[r²SCAN] CaTa2N4 in Cmcm: E_form = -1.39 eV per atom
[r²SCAN] BaLa2WO7 in P21/c, at 300 K: lattice thermal conductivity = 2.2 W m⁻¹ K⁻¹, lattice contribution to thermal conductivity in the isotopically pure limit = 2.2 W m⁻¹ K⁻¹, lattice thermal conductivity at a grain size of 100 nm = 1.7 W m⁻¹ K⁻¹, thermal diffusivity α (lattice only) = 0.97 mm²/s, isochoric heat capacity per unit volume = 2.29 MJ/(m³ K), anharmonic linewidth/frequency (heat-capacity-weighted, %) = 2.8
[r²SCAN] LiSi2B in P42/nmc, at 600 K: lattice thermal conductivity = 6.5 W m⁻¹ K⁻¹, lattice contribution to thermal conductivity in the isotopically pure limit = 6.6 W m⁻¹ K⁻¹, lattice thermal conductivity at a grain size of 100 nm = 5.0 W m⁻¹ K⁻¹, thermal diffusivity α (lattice only) = 2.2 mm²/s, isochoric heat capacity per unit volume = 2.96 MJ/(m³ K), anharmonic linewidth/frequency (heat-capacity-weighted, %) = 2.3
[r2SCAN+rVV10] Cs2RbAs in P63/mmc: u_rms of Cs along c at 298 K = 0.182 Å, u_rms,⊥c(Cs, 298 K) = 0.231 Å, u_rms of Rb along c at 298 K = 0.352 Å, u_rms,⊥c(Rb, 298 K) = 0.171 Å, u_rms of As along c at 298 K = 0.179 Å, u_rms,⊥c(As, 298 K) = 0.166 Å
[r2SCAN + SOC] MgCdTeSe in R3m, electrons: Seebeck coefficient (1e+18 cm⁻³ doping, 600 K) = -355 μV K⁻¹, Seebeck coefficient (1e+19 cm⁻³ doping, 600 K) = -172 μV K⁻¹, Seebeck coefficient (1e+20 cm⁻³ doping, 600 K) = -55 μV K⁻¹
[r2SCAN+U] Ni2FeSbO6 in R3: vibrational free energy at 50 K = 69 meV per atom, vibrational free energy at 100 K = 68 meV per atom, vibrational free energy at 200 K = 61 meV per atom, vibrational free energy at 298 K = 47 meV per atom, vibrational free energy at 600 K = -31 meV per atom, vibrational free energy at 1000 K = -191 meV per atom
[r2SCAN + SOC] zinc aluminum telluride in I-4, electron carriers: Seebeck coefficient (1e+18 cm⁻³ doping, 900 K) = -637 μV K⁻¹, Seebeck coefficient (1e+19 cm⁻³ doping, 900 K) = -441 μV K⁻¹, Seebeck coefficient (1e+20 cm⁻³ doping, 900 K) = -259 μV K⁻¹, Seebeck coefficient (1e+21 cm⁻³ doping, 900 K) = -119 μV K⁻¹
[r²SCAN] LuHCl in R-3m: Tc using a Morel–Anderson pseudopotential μ* of 0.10 = 0.00 K, Tc using a Morel–Anderson pseudopotential μ* of 0.16 = 0.00 K
[r²SCAN] ScNiSi in Pnma: plasma frequency along the a axis = 2.7 eV, plasma frequency along the b axis = 4.6 eV, Drude plasma energy ħω_p in the c direction = 2.4 eV
[r²SCAN] BaSe2 in C2/c: hole polaron binding energy (Fröhlich model) = 46 meV, Fröhlich binding energy for electrons = 20 meV
[r2SCAN+rVV10] TaNiS5 in Cmcm (remark: without LO-TO splitting): ω_max(Γ) = 366 cm⁻¹
[HSE06 + SOC] Ca5P8 in C2/m: undoped electrical conductivity over relaxation time along the best-conducting direction at 900 K = 0.00015 ×10¹⁸ per Ω m s, second-largest principal value of intrinsic σ/τ at 900 K = 0.00014 ×10¹⁸ per Ω m s, undoped electrical conductivity over relaxation time along the third principal axis at 900 K = 2.9e-05 ×10¹⁸ per Ω m s